We ran GGA-PBEsol on VNbC2 (R-3m) and found that its DOS within ~0.4 eV of EF is 0.443 states/eV per atom.
We ran PBE+D3(BJ) on GaAlNP (R3m) and found that its DOS within ~0.2 eV of EF is 0.156 states/eV per atom and its mean Fermi velocity ⟨vF⟩ is 4.746 10⁵ m/s.
We ran WC on the MgHg2Te3(100) surface (I-4m2, no. 119) (slab thickness = 4.6 Å) and found that its conduction band minimum below the vacuum level is 3.63 eV.
When a free-standing 2D crystal of Sn2BiSb3Te8 (Pm, no. 6) (2L) is calculated with rev-vdW-DF2, the hole effective mass (harmonic mean over directions) is 0.370 m_0.
We ran r2SCAN meta-GGA on the platinum digermanide(001) surface (Pnnm, no. 58) (slab thickness = 5.8 Å) and found that its vacuum work function is 4.67 eV.
We ran r2SCAN meta-GGA on a substitutional C impurity at the N site (CN) (next to 2 Ta and 4 W) in TaW2MoN4 (Amm2, no. 38) (dopant: C, 8.33%) and found that its unit cell dimension a is 2.868 angstrom, its lattice constant b is 5.777 angstrom, its lattice parameter c is 10.02 angstrom, its doped-site bond distance d_avg, averaged over the 6 nearest neighbours is 2.201 angstrom and its volumetric strain based on volume per atom is 0.118 %.
When Sr8Pt3Au5As8 (Amm2, no. 38) is calculated with GGA-PBE, the D_calc is 7.933 g/cm^3, the ⟨dNN⟩ is 2.795 angstrom, the unit cell dimension a is 8.870 angstrom, the lattice constant b is 8.819 angstrom, the lattice parameter c is 15.36 angstrom and the avg. distance from Pt to its 3 NNs is 2.497 angstrom.
We ran DFT-LDA on a free-standing 2D crystal of In2TeSe (remark: doubtful) and found that its conduction band minimum below the vacuum level is 4.67 eV.
We ran r2SCAN meta-GGA on the (110) surface of rock-salt BaTe (Fm-3m) (19.7 Å film) (remark: doubtful: it includes the strain energy of another functional's geometry) and found that its γ_surf is 0.57 J m-2.
We ran r2SCAN meta-GGA on Ga substituting for Cd in wurtzite CdS (P63mc) (1 in 18) and found that its unit cell dimension a is 4.157 angstrom, its lattice parameter c is 6.767 angstrom, its doped-site bond distance d_avg, averaged over the 4 nearest neighbours is 2.378 angstrom and its volumetric strain based on volume per atom is -0.329 %.
We ran vdW-DF-C09 on a neutral Sb vacancy (site 2 of 3) in BiSb3SeTe5 (Cm) (30-atom cell, from the pure elements) (remark: doubtful: it includes the strain energy of another functional's geometry) and found that its formation energy is 1.85 eV.
When Al5P3As2 (R3m) is calculated with GGA-PBEsol, the mean atomic volume is 21.4 Å³ per atom.
We ran GGA-PBEsol on neutral antisite As on the P sublattice (AsP) in AlGaPAs (Pmm2, no. 25) (periodic cell with 32 atoms) and found that its mean outward relaxation of the nearest neighbours around the defect is 0.066 angstrom and its maximum displacement of a host atom from its unrelaxed position is 0.069 angstrom.
We ran PBE+D3(BJ) on Bi2Sb2Se3Te3 (Pm, no. 6) and found that its formation energy from the elements is -0.24 eV/atom.
When B6P5N (P31m, no. 157) is calculated with GGA-PBE (remark: doubtful), the static relative permittivity is 9.3.
When a neutral vacancy on the Hf sublattice (VHf) in HfSTe (P3m1, no. 156) (vs. pure elements, 27 atoms/cell) is calculated with revTPSS (remark: doubtful: it includes the strain energy of another functional's geometry), the formation energy is 4.51 eV.
We ran MACE-MPA-0 (machine-learned potential) on a neutral vacancy on the Ge sublattice (VGe) (site 3 of 3) in Ge3Si7 (P1, no. 1) (supercell of 30 atoms, under germanium-rich conditions) and found that its formation energy is 2.60 eV.
When MgSn (Pmmn, no. 59) is calculated with GGA-PBEsol (remark: doubtful), the mean Fermi velocity ⟨vF⟩ is 8.983 10⁵ m/s.
We ran DFT-LDA on a Zn atom occupying a B lattice site in GaBNSb (R3m) (1/7 substitution) and found that its DOS within ~0.4 eV of EF is 0.173 states/eV per atom.
When the NiAg3(111) surface (Pm-3m, no. 221) (slab thickness = 9.2 Å) is calculated with GGA-PBEsol, the vacuum work function is 4.67 eV.
We ran GGA-PBE on the PbSnSSe(11-20) surface (R3m, no. 160) (slab thickness = 4.3 Å) and found that its IP is 4.71 eV.
We ran PET-OMAD-S (machine-learned potential) on a substitutional P impurity at the Sb site (PSb) in gallium(III) antimonide-I (substitution level 1/16) and found that its substitution energy E_sub is -0.27 eV.
We ran vdW-DF-cx on a substitutional Sb impurity at the Se site (SbSe) (site 2 of 3) in InGa3TeSe3 (P3m1, no. 156) (substitution level 1/12) (remark: doubtful) and found that its total spin magnetic moment of the cell is 0.333 μB and its largest atomic spin magnetic moment is 0.152 μB.
We ran r2SCAN meta-GGA on a substitutional Ga impurity at the Ge site (GaGe) (site 1 of 3) in Ge3SiO8 (Pmmm, no. 47) (substitution level 1/9) (remark: doubtful) and found that its total spin magnetic moment of the cell is 0.223 μB and its largest atomic spin magnetic moment is 0.013 μB.